Relaxed structures from a DFT study of interstitial N at the 90° Shockley partial in C (Fd-3m)

They can include metastable forms and reference structures, such as a clean host or a free molecule. Learned potentials proposed many of the starting structures, and made any amorphous part.

The defect in the dipole's cell (C576N, net moment 1 μB), relaxed in r2SCAN:
577
Lattice="12.3639 -12.4029 0.0097 13.8274 12.4029 -0.0127 0 0 10.0687" pbc="T T T"
C 12.924 -10.568 0.017
C 14.336 -10.036 0.017
C 9.914 -8.519 0.017
C 14.277 -8.491 0.012
C 11.363 -7.99 0.014
C 15.701 -7.959 0.007
C 6.92 -6.46 0.017
C 11.34 -6.438 0.011
C 15.689 -6.433 0.005
C 8.395 -5.925 0.007
C 12.799 -5.924 0.009
C 12.818 -4.379 0.008
C 17.149 -4.406 0.003
C 14.284 -3.872 0.006
C 18.598 -3.918 0.013
C 5.401 -3.848 0.005
C 9.897 -3.842 0.006
C 18.637 -2.385 0.029
C 9.959 -2.288 0.008
C 14.352 -2.33 0.006
C 2.361 -1.814 0.015
C 11.476 -1.79 0.007
C 15.82 -1.834 0.002
C 2.197 -0.246 0.032
C 11.627 -0.244 0.017
C 0.709 0.265 0.016
C 4.98 0.318 0.046
C 13.111 0.26 0.005
C 17.672 1.747 -0.003
C 13.252 1.806 0.006
C 22.383 1.77 0.021
C 4.833 1.893 0.005
C 8.997 1.93 0.016
C 14.741 2.314 0.005
C 23.815 2.333 0.013
C 10.43 2.377 0.004
C 19.26 3.827 0.031
C 10.486 3.902 0.001
C 14.816 3.86 0.004
C 11.933 4.395 0
C 16.301 4.366 0.007
C 20.757 4.358 0.014
C 11.956 5.927 -0.002
C 16.319 5.922 0.003
C 9.079 6.441 -0.001
C 13.401 6.441 -0.002
C 17.789 6.443 0.005
C 9.075 7.954 0.008
C 13.384 7.982 -0.005
C 17.768 8.009 -0.001
C 14.822 8.506 -0.003
C 14.758 10.053 -0.004
C 20.085 -1.908 0.112
C 19.252 2.257 0.066
C 8.774 0.447 0.173
C 20.472 -0.412 0.564
C 7.273 0.458 0.841
C 21.933 -0.444 1.143
C 6.946 1.945 1.137
C 7.662 -3.813 1.236
C 7.673 -2.232 1.204
C 9.262 -1.74 1.25
C 8.326 2.476 1.246
C 5.482 4.46 1.227
C 12.594 10.032 1.248
C 10.756 -10.585 1.274
C 12.179 -10.05 1.275
C 12.109 -8.503 1.272
C 16.425 -8.469 1.26
C 9.15 -8.024 1.275
C 13.545 -7.98 1.27
C 9.129 -6.448 1.269
C 13.525 -6.439 1.267
C 17.842 -6.438 1.25
C 19.286 -5.955 1.258
C 6.179 -5.936 1.274
C 10.603 -5.925 1.27
C 14.971 -5.924 1.264
C 19.293 -4.455 1.268
C 10.617 -4.365 1.268
C 14.991 -4.39 1.263
C 6.17 -4.346 1.262
C 20.725 -3.969 1.299
C 12.102 -3.86 1.268
C 16.443 -3.893 1.261
C 20.727 -2.476 1.336
C 16.5 -2.356 1.262
C 3.131 -2.321 1.275
C 12.169 -2.314 1.269
C 22.131 -1.951 1.267
C 17.95 -1.879 1.271
C 4.59 -1.761 1.283
C 13.657 -1.808 1.265
C 13.785 -0.262 1.264
C 18.079 -0.32 1.251
C 4.436 -0.199 1.343
C 9.514 -0.19 1.311
C 15.27 0.242 1.255
C 24.751 0.245 1.25
C 2.893 0.293 1.304
C 10.971 0.282 1.283
C 11.1 1.831 1.268
C 15.437 1.788 1.263
C 2.713 1.856 1.268
C 21.542 2.225 1.283
C 12.564 2.33 1.265
C 16.968 2.286 1.268
C 4.101 2.404 1.258
C 17.027 3.842 1.268
C 21.495 3.822 1.27
C 12.636 3.872 1.261
C 8.347 3.961 1.253
C 18.524 4.349 1.284
C 9.785 4.426 1.256
C 14.102 4.38 1.261
C 9.801 5.937 1.258
C 14.126 5.925 1.259
C 18.531 5.928 1.27
C 11.238 6.44 1.256
C 15.586 6.442 1.26
C 11.227 7.965 1.254
C 15.566 7.995 1.258
C 12.651 8.492 1.253
C 17.021 8.528 1.259
C 14.005 10.567 1.253
C 13.86 12.138 1.255
C 19.893 1.714 1.364
C 19.538 0.169 1.522
C 7.37 -0.158 2.316
C 22.532 0.195 2.449
C 6.205 2.47 2.433
C 12.928 -10.567 2.533
C 14.338 -10.034 2.535
C 9.909 -8.526 2.531
C 14.277 -8.493 2.528
C 11.362 -7.994 2.529
C 15.701 -7.968 2.523
C 6.918 -6.463 2.532
C 11.339 -6.441 2.527
C 15.687 -6.442 2.521
C 8.392 -5.923 2.524
C 12.798 -5.925 2.526
C 17.123 -5.939 2.514
C 12.818 -4.381 2.525
C 17.136 -4.429 2.518
C 8.395 -4.339 2.513
C 18.575 -3.964 2.519
C 14.283 -3.873 2.522
C 5.433 -3.818 2.525
C 9.89 -3.836 2.527
C 18.592 -2.479 2.529
C 22.838 -2.415 2.521
C 9.942 -2.278 2.531
C 14.349 -2.332 2.521
C 5.39 -2.219 2.516
C 2.353 -1.817 2.528
C 11.468 -1.786 2.532
C 15.812 -1.834 2.517
C 7.02 -1.698 2.451
C 15.934 -0.284 2.51
C 24.056 -0.293 2.486
C 2.191 -0.246 2.539
C 11.617 -0.243 2.548
C 17.394 0.187 2.489
C 0.715 0.265 2.523
C 13.109 0.262 2.534
C 17.65 1.743 2.547
C 13.252 1.807 2.525
C 22.35 1.762 2.509
C 4.808 1.942 2.525
C 8.966 1.878 2.515
C 14.742 2.315 2.522
C 23.804 2.323 2.515
C 10.415 2.353 2.522
C 10.478 3.89 2.517
C 14.816 3.861 2.521
C 6.202 3.966 2.469
C 11.93 4.388 2.518
C 16.302 4.369 2.524
C 20.756 4.351 2.532
C 7.632 4.453 2.504
C 11.954 5.922 2.515
C 16.32 5.928 2.52
C 7.64 5.952 2.512
C 9.085 6.432 2.519
C 13.401 6.438 2.516
C 17.795 6.453 2.524
C 9.084 7.934 2.529
C 13.384 7.979 2.513
C 17.778 8.027 2.517
C 10.507 8.461 2.517
C 14.821 8.504 2.514
C 14.756 10.05 2.512
C 11.86 10.543 2.505
C 19.975 -1.951 2.626
C 8.821 0.318 2.552
C 19.247 2.246 2.598
C 19.26 3.822 2.561
C 5.029 0.446 2.697
C 19.637 -0.458 2.934
C 6.52 0.454 3.375
C 18.133 -0.451 3.623
C 21.969 -0.322 3.717
C 6.849 1.933 3.669
C 5.484 4.454 3.749
C 10.746 -10.589 3.786
C 12.173 -10.053 3.79
C 12.106 -8.506 3.789
C 16.423 -8.464 3.786
C 9.159 -8.009 3.79
C 13.543 -7.983 3.787
C 9.136 -6.443 3.784
C 13.523 -6.442 3.785
C 17.843 -6.44 3.769
C 19.286 -5.953 3.779
C 6.178 -5.939 3.79
C 10.605 -5.922 3.785
C 14.967 -5.929 3.781
C 19.293 -4.452 3.783
C 6.169 -4.35 3.782
C 10.62 -4.365 3.784
C 14.987 -4.398 3.78
C 20.731 -3.972 3.795
C 12.104 -3.86 3.783
C 16.433 -3.906 3.776
C 7.657 -3.815 3.771
C 20.723 -2.47 3.815
C 16.485 -2.381 3.776
C 3.12 -2.33 3.782
C 12.173 -2.315 3.785
C 7.666 -2.23 3.752
C 17.918 -1.936 3.76
C 22.101 -1.902 3.762
C 4.558 -1.762 3.78
C 13.66 -1.808 3.781
C 9.223 -1.74 3.81
C 13.794 -0.262 3.784
C 4.287 -0.192 3.841
C 15.276 0.243 3.772
C 24.745 0.245 3.756
C 2.842 0.287 3.807
C 10.921 0.289 3.819
C 11.091 1.832 3.788
C 15.435 1.789 3.783
C 2.708 1.859 3.787
C 12.563 2.328 3.782
C 16.955 2.289 3.784
C 21.589 2.291 3.795
C 4.1 2.419 3.786
C 8.291 2.394 3.756
C 17.023 3.844 3.785
C 21.526 3.848 3.786
C 8.329 3.922 3.763
C 12.635 3.871 3.779
C 9.777 4.404 3.772
C 14.102 4.379 3.779
C 18.522 4.351 3.798
C 9.797 5.919 3.773
C 14.125 5.924 3.776
C 18.53 5.928 3.786
C 11.239 6.429 3.773
C 15.585 6.44 3.778
C 11.23 7.954 3.77
C 15.565 7.992 3.774
C 12.653 8.489 3.77
C 17.016 8.523 3.775
C 12.599 10.034 3.765
C 14.01 10.567 3.769
C 13.864 12.138 3.763
C 9.368 -0.194 3.858
C 20.516 0.169 3.928
C 20.131 1.724 3.852
C 6.428 -0.177 4.83
C 9.911 -8.524 5.049
C 14.276 -8.493 5.047
C 11.362 -7.993 5.048
C 15.7 -7.961 5.042
C 6.919 -6.464 5.049
C 11.339 -6.44 5.045
C 15.687 -6.436 5.039
C 8.393 -5.928 5.04
C 12.798 -5.925 5.044
C 17.128 -5.931 5.031
C 12.818 -4.38 5.042
C 17.145 -4.413 5.034
C 8.4 -4.349 5.029
C 14.284 -3.873 5.039
C 18.592 -3.933 5.039
C 5.401 -3.848 5.04
C 9.896 -3.843 5.041
C 18.629 -2.409 5.038
C 22.834 -2.424 5.019
C 5.342 -2.292 5.029
C 9.959 -2.288 5.043
C 14.351 -2.33 5.038
C 11.476 -1.79 5.042
C 15.82 -1.835 5.029
C 6.796 -1.724 4.963
C 15.98 -0.29 5.001
C 24.091 -0.288 5.012
C 17.513 0.19 4.964
C 22.645 0.187 4.971
C 13.113 0.26 5.04
C 17.687 1.737 5.015
C 13.252 1.806 5.042
C 22.373 1.758 5.041
C 4.833 1.893 5.04
C 14.743 2.314 5.04
C 23.809 2.328 5.041
C 10.43 2.376 5.04
C 6.207 2.45 4.966
C 10.486 3.9 5.036
C 14.816 3.859 5.039
C 6.197 3.955 4.998
C 20.756 4.348 5.044
C 7.631 4.442 5.019
C 11.934 4.395 5.036
C 16.302 4.364 5.042
C 7.639 5.944 5.024
C 11.957 5.926 5.034
C 16.319 5.922 5.039
C 9.085 6.425 5.03
C 13.402 6.44 5.034
C 17.789 6.443 5.042
C 9.084 7.925 5.033
C 13.385 7.982 5.031
C 17.768 8.009 5.035
C 10.507 8.457 5.02
C 14.822 8.506 5.033
C 14.758 10.053 5.032
C 11.861 10.542 5.017
C 12.923 -10.568 5.052
C 14.335 -10.036 5.052
C 20.08 -1.964 5.084
C 2.361 -1.814 5.051
C 2.195 -0.246 5.069
C 11.627 -0.244 5.052
C 0.707 0.265 5.053
C 4.98 0.317 5.081
C 8.997 1.929 5.051
C 19.259 2.222 5.067
C 19.267 3.811 5.053
C 8.774 0.447 5.208
C 20.393 -0.477 5.281
C 7.273 0.458 5.876
C 21.901 -0.447 6.105
C 7.673 -2.233 6.239
C 18.087 -0.33 6.245
C 6.946 1.945 6.172
C 10.746 -10.588 6.307
C 12.173 -10.052 6.309
C 12.107 -8.505 6.306
C 16.424 -8.469 6.294
C 9.147 -8.029 6.307
C 13.543 -7.981 6.304
C 9.128 -6.451 6.302
C 13.524 -6.44 6.302
C 17.841 -6.44 6.284
C 19.283 -5.958 6.292
C 6.179 -5.94 6.307
C 10.602 -5.926 6.304
C 14.97 -5.925 6.298
C 19.291 -4.461 6.296
C 10.617 -4.366 6.302
C 14.991 -4.391 6.297
C 6.17 -4.348 6.296
C 20.734 -4 6.305
C 12.102 -3.86 6.302
C 16.443 -3.894 6.293
C 7.662 -3.814 6.27
C 20.74 -2.531 6.305
C 16.501 -2.357 6.288
C 3.13 -2.321 6.31
C 12.17 -2.314 6.303
C 17.949 -1.883 6.282
C 22.121 -1.946 6.27
C 4.59 -1.761 6.318
C 13.661 -1.808 6.298
C 9.263 -1.74 6.284
C 13.795 -0.263 6.293
C 9.515 -0.19 6.346
C 19.55 0.096 6.294
C 15.292 0.241 6.278
C 24.733 0.246 6.286
C 2.891 0.293 6.339
C 10.972 0.282 6.318
C 11.101 1.831 6.303
C 15.447 1.784 6.293
C 2.712 1.856 6.303
C 21.537 2.21 6.305
C 12.565 2.329 6.3
C 16.979 2.275 6.296
C 4.1 2.404 6.293
C 8.326 2.475 6.281
C 17.033 3.833 6.299
C 21.493 3.814 6.298
C 12.637 3.871 6.296
C 8.347 3.96 6.289
C 18.531 4.332 6.313
C 9.786 4.425 6.293
C 14.103 4.38 6.296
C 5.481 4.458 6.262
C 9.801 5.934 6.294
C 14.126 5.925 6.294
C 18.535 5.921 6.302
C 11.238 6.44 6.292
C 15.587 6.441 6.295
C 11.225 7.967 6.289
C 15.566 7.995 6.293
C 12.649 8.493 6.288
C 17.021 8.527 6.294
C 12.59 10.035 6.283
C 14.002 10.568 6.288
C 13.851 12.138 6.291
C 4.436 -0.199 6.378
C 19.917 1.666 6.351
N 20 -0.594 7.425
C 7.37 -0.158 7.351
C 17.124 -5.936 7.548
C 8.395 -4.34 7.547
C 18.602 -2.457 7.544
C 20.021 -2.01 7.52
C 15.821 -1.834 7.55
C 7.02 -1.698 7.486
C 15.947 -0.285 7.539
C 24.029 -0.291 7.526
C 17.413 0.193 7.527
C 22.47 0.202 7.494
C 22.331 1.761 7.544
C 8.966 1.879 7.549
C 23.795 2.32 7.549
C 6.205 2.471 7.468
C 6.202 3.967 7.504
C 7.632 4.456 7.539
C 7.639 5.956 7.548
C 13.382 7.981 7.548
C 14.819 8.504 7.549
C 14.753 10.051 7.547
C 11.848 10.55 7.538
C 12.925 -10.568 7.567
C 14.336 -10.034 7.569
C 9.905 -8.527 7.564
C 14.277 -8.493 7.563
C 11.36 -7.995 7.563
C 15.701 -7.967 7.558
C 6.919 -6.466 7.565
C 11.338 -6.442 7.561
C 15.687 -6.44 7.556
C 8.392 -5.924 7.558
C 12.798 -5.926 7.56
C 12.819 -4.38 7.559
C 17.138 -4.424 7.551
C 18.575 -3.952 7.552
C 14.285 -3.873 7.556
C 5.433 -3.819 7.559
C 9.891 -3.836 7.561
C 22.822 -2.396 7.551
C 9.943 -2.278 7.565
C 14.354 -2.331 7.555
C 5.391 -2.22 7.55
C 2.352 -1.816 7.563
C 11.47 -1.786 7.566
C 2.189 -0.246 7.573
C 11.621 -0.243 7.581
C 0.71 0.265 7.557
C 8.822 0.318 7.587
C 13.116 0.261 7.566
C 17.663 1.733 7.58
C 13.256 1.806 7.558
C 4.808 1.943 7.559
C 19.262 2.2 7.622
C 14.747 2.312 7.555
C 10.415 2.354 7.557
C 19.27 3.801 7.588
C 10.478 3.891 7.553
C 14.819 3.859 7.554
C 20.759 4.345 7.563
C 11.93 4.389 7.553
C 16.306 4.363 7.556
C 11.953 5.924 7.551
C 16.322 5.924 7.553
C 9.083 6.437 7.557
C 13.4 6.439 7.551
C 17.797 6.448 7.556
C 9.08 7.942 7.561
C 17.779 8.025 7.551
C 10.499 8.473 7.551
C 5.029 0.446 7.732
C 6.52 0.454 8.409
C 19.434 -0.201 8.575
C 6.849 1.934 8.703
C 10.741 -10.589 8.821
C 12.171 -10.053 8.824
C 12.105 -8.506 8.823
C 16.423 -8.463 8.821
C 9.162 -8.002 8.825
C 13.542 -7.982 8.821
C 9.139 -6.44 8.819
C 13.523 -6.441 8.819
C 17.844 -6.435 8.804
C 6.179 -5.941 8.823
C 10.607 -5.92 8.819
C 14.968 -5.927 8.816
C 19.286 -5.943 8.814
C 6.17 -4.351 8.815
C 10.621 -4.364 8.818
C 14.989 -4.396 8.815
C 19.291 -4.435 8.82
C 12.105 -3.859 8.817
C 16.436 -3.902 8.813
C 20.722 -3.941 8.832
C 7.657 -3.815 8.805
C 16.492 -2.38 8.813
C 20.717 -2.42 8.844
C 3.12 -2.33 8.815
C 12.175 -2.314 8.818
C 7.666 -2.23 8.786
C 17.927 -1.921 8.815
C 22.088 -1.878 8.81
C 4.558 -1.762 8.813
C 13.664 -1.807 8.815
C 9.224 -1.74 8.844
C 18.042 -0.404 8.786
C 13.798 -0.262 8.817
C 21.919 -0.31 8.817
C 15.281 0.243 8.809
C 24.734 0.247 8.792
C 2.842 0.287 8.84
C 11.092 1.832 8.821
C 15.438 1.788 8.816
C 2.708 1.86 8.82
C 12.564 2.327 8.815
C 16.958 2.288 8.82
C 21.601 2.317 8.843
C 4.1 2.42 8.82
C 8.291 2.395 8.791
C 17.026 3.841 8.818
C 8.329 3.924 8.797
C 12.636 3.871 8.812
C 21.533 3.861 8.823
C 18.525 4.343 8.83
C 9.776 4.408 8.809
C 14.103 4.378 8.812
C 5.485 4.457 8.783
C 9.794 5.928 8.811
C 14.126 5.924 8.81
C 18.532 5.924 8.817
C 11.235 6.435 8.807
C 15.586 6.439 8.811
C 11.224 7.962 8.804
C 15.565 7.992 8.807
C 12.649 8.493 8.804
C 17.017 8.522 8.808
C 12.591 10.037 8.8
C 14.005 10.568 8.803
C 13.859 12.138 8.796
C 4.287 -0.191 8.874
C 9.369 -0.194 8.891
C 10.923 0.289 8.852
C 20.16 1.776 8.967
C 20.513 0.272 9.312
C 6.428 -0.177 9.864
C 6.796 -1.724 9.997
C 22.654 0.191 10.038
C 6.207 2.451 10
C 6.198 3.958 10.032
C 17.131 -5.926 10.067
C 8.4 -4.348 10.064
C 22.826 -2.417 10.064
C 5.342 -2.292 10.063
C 15.957 -0.284 10.066
C 24.094 -0.287 10.053
C 17.458 0.198 10.053
C 7.631 4.446 10.052
C 7.638 5.951 10.059
C 10.502 8.466 10.058
C 11.857 10.543 10.056
